First-principles data

Compound; Space group; Case; Method; Remark; Result
La5Au; P4/mmm; Zr substituting for La (next to 12 La), 1 in 20; DFT (PBEsol); -; electronic density of states near the Fermi level (within about 0.4 eV) 1.292 states/eV per atom
trigonal barium ruthenium nickel oxide Ba3Ru2NiO9; #164; Ir-on-Ru substitution, on 1 of 4 sublattice sites; optB88-vdW; "not the ground state; doubtful"; "electronic density of states near the Fermi level (within about 0.4 eV) 0.501 states/eV per atom; DOS spin polarization near E_F -1.44 %; net μ_spin per cell 9.888 μ_B; highest spin moment of any atom 1.605 μ_B"
tetragonal Hf-In compound Hf5In; #123; Ti-on-Hf substitution (site 3 of 3), on 1 of 20 sublattice sites; hybrid DFT (HSE06); -; electronic density of states near the Fermi level (within about 0.4 eV) 0.723 states/eV per atom
orthorhombic copper germanium selenide; -; -; DFT-LDA; -; electronic density of states near the Fermi level (within about 0.4 eV) 0.202 states/eV per atom
Ta6CoSn2; P31m; -; DFT (r2SCAN); -; electronic density of states near the Fermi level (within about 0.4 eV) 0.572 states/eV per atom
hexagonal Zr-Pt-Al compound ZrPtAl; #190; neutral Zr-on-Pt antisite defect (next to 6 Al and 3 Zr), periodic cell with 36 atoms; DFT-LDA; doubtful: the average over energy may be far from the value at the Fermi level itself, and can even change the other way; electronic density of states near the Fermi level (within about 0.4 eV) 0.545 states/eV per atom
monoclinic ordered Zr0.75Ti0.25Te2; #12; neutral Zr vacancy (site 1 of 2), periodic cell with 24 atoms; r²SCAN+rVV10; -; electronic density of states near the Fermi level (within about 0.4 eV) 0.488 states/eV per atom
orthorhombic La-Ag-Zn-Al compound La2Ag4ZnAl3; #21; Ge-on-Al substitution (4-fold site), on 1 of 9 sublattice sites; DFT (PBEsol); -; electronic density of states near the Fermi level (within about 0.4 eV) 0.626 states/eV per atom